Simulation summary

Task: estimate the PBEsol ΔSCF on HSE06 geometries result for a Si atom (bonded to 4 O at 1.59 to 1.74 Å; 0.0 Å from the defect's centre; 0.6 Å into the amorphous SiO2 from the interface) at a regular Si atom (as a self-trapping site) (charge +2; 0.6 Å into the amorphous SiO2 from the interface) in a stack of monoclinic HfO2(001) film on an amorphous SiO2 substrate (remark: atoms' shifts narrowly missed their lab check; one small model of the interface; the frozen core made Si's shifts 12% too large in test molecules).
Answer: core-level Si 2p binding-energy shift (relative to the mean line inside the amorphous SiO2 without the defect) 0.70 eV, initial-state part of the Si 2p shift (relative to the mean line inside the amorphous SiO2 without the defect) 1.31 eV and final-state (screening) part of the Si 2p shift (relative to the mean line inside the amorphous SiO2 without the defect) -0.61 eV

Q: What does r2SCAN ΔSCF give for a B–S defect pair (B(Si)–S(C)) in 4H-SiC (4H polytype, charge +1, on the Si site with 4 C at 1.88 to 1.89 Å and the C site with 4 Si at 1.88 to 1.90 Å, atom: Si with 3 C at 1.84 Å and 1 S at 2.18 Å, 2.2 Å from the defect) (remark: such values missed their lab check; the frozen core may make Si's shifts 10 to 20% too large)?
A: The core-level Si 2p binding-energy shift (relative to the same site in the perfect crystal) is 0.92 eV, the core-level Si 2p binding-energy shift (relative to the mean over Si's sites in the perfect crystal) is 0.90 eV, the initial-state part of the Si 2p shift (relative to the same site in the perfect crystal) is 0.93 eV and the final-state (screening) part of the Si 2p shift (relative to the same site in the perfect crystal) is -0.01 eV.

Q: What does HSE06 ΔSCF give for a Si atom (bonded to 1 H at 1.60 Å and 3 Si at 2.35 to 2.36 Å; bonded to the added H; 8.5 Å into the Si from the other interface) at interstitial H (charge +1; 8.2 Å into the Si from the interface) in a stack of SiO2 on Si(001) with in-plane εxx = εyy = +1.5% (tensile) (remark: atoms' shifts narrowly missed their lab check; one small model of the interface; the frozen core made Si's shifts 12% too large in test molecules)?
A: The core-level Si 2p binding-energy shift (relative to the same atom without the defect) is 1.09 eV.

Task: estimate the r2SCAN ΔSCF on HSE06 geometries result for a Si atom (bonded to 2 O at 1.63 to 1.69 Å and 1 C at 2.15 Å; 2.6 Å from the defect's centre; 1.5 Å into the amorphous SiO2 from the interface) at interstitial C (charge 0; 0.9 Å into the 4H-SiC from the interface) in a stack of SiO2 on a 4H-SiC(1-100) substrate (remark: atoms' shifts narrowly missed their lab check; one small model of the interface; includes a wider rearrangement of the stack; atoms move off their sites; the frozen core made Si's shifts 12% too large in test molecules; includes this model's interface dipole).
Answer: core-level Si 2p binding-energy shift (relative to the mean line inside the 4H-SiC without the defect) -0.10 eV

Task: estimate the PBEsol ΔSCF on HSE06 geometries result for a Si atom (bonded to 4 O at 1.60 to 1.68 Å; 4.1 Å from the defect's centre; 0.9 Å into the amorphous SiO2 from the SiO2/Hf0.5Zr0.5O2 interface nearest the channel's lower face) at interstitial H (charge +1; 1.2 Å into the amorphous SiO2 from the SiO2/Hf0.5Zr0.5O2 interface nearest the channel's lower face) in a stack of Si(001)/SiO2/Hf0.5Zr0.5O2 stack (remark: atoms' shifts narrowly missed their lab check; one small model of the interface; a final state kept from drawing electrons into an empty level; the frozen core made Si's shifts 12% too large in test molecules).
Answer: core-level Si 2p binding-energy shift (relative to the same atom without the defect) 0.23 eV, initial-state part of the Si 2p shift (relative to the same atom without the defect) 0.23 eV and final-state (screening) part of the Si 2p shift (relative to the same atom without the defect) 0.00 eV

Q: What does r2SCAN ΔSCF on HSE06 geometries give for a Si atom (bonded to 1 H at 1.49 Å and 3 O at 1.62 to 1.64 Å; bonded to the added H; 1.5 Å into the amorphous HfO2 from the SiO2/HfO2 interface nearest the channel's upper face) at an O vacancy with added H (charge +1; at the SiO2/HfO2 interface nearest the channel's upper face) in a stack of HfO2/SiO2 doped with La on (001)-oriented Si (remark: atoms' shifts narrowly missed their lab check; one small model of the interface; includes a wider rearrangement of the stack; atoms move off their sites; a final state kept from drawing electrons into an empty level; the frozen core made Si's shifts 12% too large in test molecules; includes this model's interface dipole)?
A: The core-level Si 2p binding-energy shift (relative to the mean line inside the Si without the defect) is 2.85 eV.

Q: What does r2SCAN ΔSCF on HSE06 geometries give for a Si atom (bonded to 3 O at 1.63 to 1.65 Å and 1 Si at 2.38 Å; 2.2 Å from the defect's centre; 0.1 Å into the amorphous SiO2 from the interface) at a Si vacancy (charge 0; 2.0 Å into the Si0.75Ge0.25 from the interface) in a stack of SiO2/Si0.75Ge0.25(001) stack with the Si0.75Ge0.25 coherently strained to silicon (remark: atoms' shifts narrowly missed their lab check; one small model of the interface; the alloy is an ordered stand-in; atoms move off their sites; the frozen core made Si's shifts 12% too large in test molecules)?
A: The core-level Si 2p binding-energy shift (relative to the same atom without the defect) is 0.89 eV.

Q: What does r2SCAN ΔSCF on HSE06 geometries give for a Si atom (bonded to 4 N at 1.79 to 1.88 Å and 1 Si at 2.40 Å; bonded to the added Si; 6.2 Å into the amorphous Si3N4 from the other interface) at interstitial Si (charge 0; 6.6 Å into the amorphous Si3N4 from the interface) in a stack of SiO2 over Si3N4 (remark: atoms' shifts narrowly missed their lab check; one small model of the interface; includes a wider rearrangement of the stack; a bond of the stack has broken; the frozen core made Si's shifts 12% too large in test molecules)?
A: The core-level Si 2p binding-energy shift (relative to the mean line inside the amorphous Si3N4 without the defect) is -0.79 eV.